r2SCAN+rVV10 predicts that the reaction Ru(acac)3 → C15H20O6Ru* + H* (by C-H scission; Ru(acac)3 = tris(acetylacetonato)ruthenium) on bare W(110) (1.48 nm² cell) (remark: crowded by its periodic images) has a Bader charge of the reacting W atom at the transition state of 0.23 e, a Bader charge of the reacting C atom at the transition state of -0.17 e and a Bader charge of the reacting H atom at the transition state of -0.11 e.